Calculated properties

vdW-DF predicts that a nanosheet of SeTeW (2L, θ = 180°, Te atop Se) (remark: doubtful) has an electron affinity of 4.8 eV.

r²SCAN gives Cu₂NbRu₂TaTi₂ (Pmmm) (1/1 superlattice) a density of states within about 0.4 eV of the Fermi level of 0.663 states/eV per atom.

r2SCAN+SOC predicts that BrNTh (P4/nmm) has a formation energy of -2.3 eV/atom.

PBE predicts that LaO₆Sc₂Y (P6̄m2) (2/2 superlattice) (remark: doubtful: the result may have an error that comes from the set-up or the analysis) has an electron effective mass of 1.00 m_e.

PBE predicts that a sheet of Bi3N4 (two layers, turned 180°, N over N) has a calculated band gap of 0.0 eV.

PBEsol gives Mg₂O₂SSe (R3m) (2/2 superlattice) a volume of 15 Å³/atom.

PBE gives GeO₄Zr (Pc) (remark: doubtful) an electron effective mass of 0.78 m_e.

PBEsol gives C₂HfN₂TiV₂ (P4/mmm) (2/2 superlattice) a density of states within about 0.4 eV of the Fermi level of 0.584 states/eV per atom.